GaSc5N6 (C2/m), +4.5% [001]/[010] shear strain | SevenNet-0 (machine-learned potential) | energy relative to the unstrained cell: 7.226 meV/atom | shear stress: 4.593 GPa